Simulation summary

tin(II) bromide (SnBr$_{2}$) (Pnma), ε_[001] = -1.5%, uniaxial by hybrid DFT (HSE06) => calculated smallest direct gap 3.190 eV [measured: unstrained SnBr2 (Pnma): band gap = 3.4 eV]
ordered Mg$_{0.5}$Hg$_{0.5}$GeP$_{2}$ (I$\bar{4}$), ε_[001] = -1.2%, uniaxial by DFT (PBEsol) => calculated smallest direct gap 0.949 eV
TiZnCdSe$_{4}$ (I$\bar{4}$) by hybrid DFT (HSE06) => calculated smallest direct gap 2.491 eV
SnGeSeTe (R3m), +1% biaxial strain in the (10-10) plane by hybrid DFT (HSE06) => calculated smallest direct gap 0.690 eV, energy relative to the unstrained cell 0.888 meV/atom, mean in-plane stress, positive in tension 0.593 GPa